* Nb4InC2P in P-6m2, hexagonal, Cl_P, 1 out of 4: r2SCAN+D3(BJ) substitutional energy 1.33 eV
* Mg2ZnSi in Amm2, orthorhombic: PBEsol compression modulus 59 GPa
* TaWMoSe6 in Cm, monoclinic, V_Se^{×} (site 1 of 6), 27-atom supercell, elemental reference states: HSE06 (remark: doubtful: it includes the strain energy of another functional's geometry) defect formation energy 2.97 eV
* Hf3Ti2TaN6(010) in C2/m, monoclinic, 9.3 Å thick layer: r2SCAN mean distance to the closest neighbouring atom 2.110 angstrom, slab thickness d between the centres of the outermost atoms 7.706 angstrom, smallest interatomic separation 2.024 angstrom
* Ti2Ge, (10-10) film, about 12 Å thick, with W for the outermost Ti: r2SCAN E_vac − EF 4.56 eV
* LaAuBi in P6_3/mmc, hexagonal, Ag_Au, 1 out of 12: r2SCAN a 4.789 angstrom, c lattice constant 17.33 angstrom, average of the 7 shortest interatomic distances from the doping site 3.037 angstrom, per-atom volume change ΔV/V0 0.130 %
* Cs2PdI2Cl4(100) in I4/mmm, tetragonal, 8.0 Å thick layer: HSE06 theoretical Eg 2.76 eV
* Fe2PtNi(100) in I4/mmm, tetragonal, 7.3 Å thick layer: PBEsol magnetization M 1.68 Bohr magnetons per atom
* HfZrBi(100) in I4mm, tetragonal, 11.2 Å thick layer: optB86b-vdW average DOS within approximately ±0.2 eV of the Fermi level 1.008 states/eV per atom
* Au2Sb(11-20) in P6_3/mmc, hexagonal, 8.3 Å thick layer: HSE06 E_vac − EF 4.73 eV
* Mg6In2N(111) in Fm-3m, cubic, 10.2 Å thick layer: HSEsol average DOS within approximately ±0.2 eV of the Fermi level 0.378 states/eV per atom
* Au3SnBi3(0001) in R-3, rhombohedral, 11.3 Å thick layer: PBEsol+D3(BJ) theoretical Eg 0.00 eV